## InGaBAs3 [Imm2]
DFT (r2SCAN) results
formation energy: -0.1 eV per atom